compound  symmetry  case  theory  remark  result
orthorhombic InS  Pnnm  p-type conduction  r2SCAN with spin–orbit coupling  -  Seebeck coefficient at 900 K (doping 1e+18 per cm³) 661 μV/K; Seebeck coefficient at 900 K (doping 1e+19 per cm³) 463 μV/K; Seebeck coefficient at 900 K (doping 1e+20 per cm³) 271 μV/K; Seebeck coefficient at 900 K (doping 1e+21 per cm³) 119 μV/K
orthorhombic ordered BaTe₀.₂₅Se₀.₇₅  Pmmm  p-type conduction  r2SCAN with spin–orbit coupling  -  Seebeck coefficient at 900 K (doping 1e+18 per cm³) 702 μV/K; Seebeck coefficient at 900 K (doping 1e+19 per cm³) 504 μV/K; Seebeck coefficient at 900 K (doping 1e+20 per cm³) 310 μV/K; Seebeck coefficient at 900 K (doping 1e+21 per cm³) 138 μV/K
hexagonal LiBeSb  P6₃mc  p-type conduction  r2SCAN with spin–orbit coupling  The undoped crystal's own electrons and holes change the coefficient by 10 μV/K or more up to 10¹⁸ per cm³ at 900 K, and the second set's often at heavier doping and lower temperature too. Those values hang on the gap, and on giving electrons and holes the same relaxation time. r2SCAN usually makes a gap too narrow. HSE06 gives these bands a gap of 1.12 eV  Seebeck coefficient at 900 K (doping 1e+18 per cm³) 473 μV/K; Seebeck coefficient at 900 K (doping 1e+19 per cm³) 345 μV/K; Seebeck coefficient at 900 K (doping 1e+20 per cm³) 170 μV/K
Cd2Sn2Sb3As  C2  holes  r2SCAN with spin–orbit coupling  The undoped crystal's own electrons and holes change the coefficient by 10 μV/K or more up to 10¹⁹ per cm³ at 300 K, up to 10¹⁹ at 600 K and up to 10²⁰ at 900 K, and the second set's often at heavier doping and lower temperature too. Those values, of which some even have their sign reversed, hang on the gap, and on giving electrons and holes the same relaxation time. r2SCAN usually makes a gap too narrow. HSE06 gives these bands a gap of 0.04 eV  Seebeck coefficient at 900 K (doping 1e+18 per cm³) -82 μV/K; Seebeck coefficient at 900 K (doping 1e+19 per cm³) 1 μV/K; Seebeck coefficient at 900 K (doping 1e+20 per cm³) 179 μV/K; Seebeck coefficient at 900 K (doping 1e+21 per cm³) 85 μV/K
tetragonal Li₄NH  I4₁/a  p-type conduction  HSE06 with spin–orbit coupling  -  Seebeck coefficient at 900 K (doping 1e+18 per cm³) 852 μV/K; Seebeck coefficient at 900 K (doping 1e+19 per cm³) 654 μV/K; Seebeck coefficient at 900 K (doping 1e+20 per cm³) 455 μV/K; Seebeck coefficient at 900 K (doping 1e+21 per cm³) 258 μV/K
tetragonal Cu₂ZnSnS₄  P4̄2c  electron carriers  r2SCAN with spin–orbit coupling  The undoped crystal's own electrons and holes change the coefficient by 10 μV/K or more up to 10¹⁸ per cm³ at 600 K and up to 10¹⁹ at 900 K, and the second set's often at heavier doping and lower temperature too. Those values hang on the gap, and on giving electrons and holes the same relaxation time. r2SCAN usually makes a gap too narrow. HSE06 gives these bands a gap of 1.28 eV  Seebeck coefficient at 900 K (doping 1e+18 per cm³) -194 μV/K; Seebeck coefficient at 900 K (doping 1e+19 per cm³) -220 μV/K; Seebeck coefficient at 900 K (doping 1e+20 per cm³) -136 μV/K
monoclinic SrCuTaS₄  P2₁/m  electron carriers  r2SCAN with spin–orbit coupling  -  Seebeck coefficient at 900 K (doping 1e+18 per cm³) -792 μV/K; Seebeck coefficient at 900 K (doping 1e+19 per cm³) -593 μV/K; Seebeck coefficient at 900 K (doping 1e+20 per cm³) -395 μV/K; Seebeck coefficient at 900 K (doping 1e+21 per cm³) -195 μV/K
orthorhombic Y₂TeS₂  Immm  electron carriers  HSE06 with spin–orbit coupling  -  Seebeck coefficient at 900 K (doping 1e+18 per cm³) -687 μV/K; Seebeck coefficient at 900 K (doping 1e+19 per cm³) -490 μV/K; Seebeck coefficient at 900 K (doping 1e+20 per cm³) -298 μV/K; Seebeck coefficient at 900 K (doping 1e+21 per cm³) -135 μV/K
orthorhombic KSrNb₂O₆F  Immm  p-type conduction  r2SCAN with spin–orbit coupling  -  Seebeck coefficient at 900 K (doping 1e+18 per cm³) 718 μV/K; Seebeck coefficient at 900 K (doping 1e+19 per cm³) 520 μV/K; Seebeck coefficient at 900 K (doping 1e+20 per cm³) 323 μV/K; Seebeck coefficient at 900 K (doping 1e+21 per cm³) 132 μV/K
NaCa4(BO3)3  Ama2  electrons  r2SCAN with spin–orbit coupling  -  Seebeck coefficient at 900 K (doping 1e+18 per cm³) -567 μV/K; Seebeck coefficient at 900 K (doping 1e+19 per cm³) -370 μV/K; Seebeck coefficient at 900 K (doping 1e+20 per cm³) -183 μV/K
triclinic Sr₄Sn₄O₁₁  P1  electron carriers  r2SCAN with spin–orbit coupling  -  Seebeck coefficient at 900 K (doping 1e+18 per cm³) -715 μV/K; Seebeck coefficient at 900 K (doping 1e+19 per cm³) -517 μV/K; Seebeck coefficient at 900 K (doping 1e+20 per cm³) -321 μV/K; Seebeck coefficient at 900 K (doping 1e+21 per cm³) -135 μV/K
orthorhombic Ag₂GeO₃  Cmc2₁  p-type conduction  r2SCAN with spin–orbit coupling  The undoped crystal's own electrons and holes change the coefficient by 10 μV/K or more up to 10¹⁸ per cm³ at 300 K, up to 10²⁰ at 600 K and up to 10²⁰ at 900 K, and the second set's often at heavier doping and lower temperature too. Those values, of which some even have their sign reversed, hang on the gap, and on giving electrons and holes the same relaxation time. r2SCAN usually makes a gap too narrow. HSE06 gives these bands a gap of 1.18 eV  Seebeck coefficient at 900 K (doping 1e+18 per cm³) -148 μV/K; Seebeck coefficient at 900 K (doping 1e+19 per cm³) -139 μV/K; Seebeck coefficient at 900 K (doping 1e+20 per cm³) 47 μV/K; Seebeck coefficient at 900 K (doping 1e+21 per cm³) 218 μV/K